Simulation summary

According to r2SCAN+rVV10, ordered W0.5Mo0.5N(11-20) surface [P3m1, trigonal] (4.4 Å slab) has a surface energy γ of 1.71 J m⁻².
According to GGA-PBEsol, the (001) surface of GeSiO4 [P21] (14.1 Å film) has a surface energy γ of 1.63 J m⁻².
According to PET-OMat-S (machine-learned potential), Zr2Hf2C3N(11-20) surface [R-3m, rhombohedral] (6.5 Å slab) has a surface energy γ of 2.91 J m⁻².
At the GGA-PBEsol level, CaF2-type CoSi2(1 1 1) surface (18.4 Å slab) shows a surface energy γ of 1.74 J m⁻².
At the r²SCAN level, NiRuSi4(1 0 1) surface [P4/mmm, tetragonal] (6.4 Å slab) shows a surface energy γ of 1.20 J m⁻².
According to PET-OMat-S (machine-learned potential), the (100) surface of Na5Cl3I2 [C2/m] (12.3 Å film) has a surface energy γ of 0.22 J m⁻².
According to GGA-PBEsol, ordered Mg0.2Zn0.8O(1 0 0) surface [C2/m, monoclinic] (17.4 Å slab) has a surface energy γ of 2.03 J m⁻².
At the MACE-MPA-0 (machine-learned potential) level, Rh(1 1 1) surface [Fm-3m, cubic] (4.4 Å slab) shows a surface energy γ of 1.89 J m⁻².
At the rVV10 level, CsCl-type RhMg(1 1 0) surface (11.0 Å slab) (remark: doubtful: it includes the strain energy of another functional's geometry) shows a surface energy γ of 1.71 J m⁻².
At the GGA-PBEsol level, ordered W0.5Mo0.5(0 1 0) surface [Pmm2, orthorhombic] (20.0 Å slab) shows a surface energy γ of 3.33 J m⁻².
According to GGA-PBEsol, Sn2AuCu2Ag(1 0 0) surface [I4mm, tetragonal] (6.2 Å slab) has a surface energy γ of 0.93 J m⁻².
According to RPBE, NaCl-type ScSb(0 0 1) surface (11.8 Å slab) (remark: doubtful: it includes the strain energy of another functional's geometry) has a surface energy γ of 0.40 J m⁻².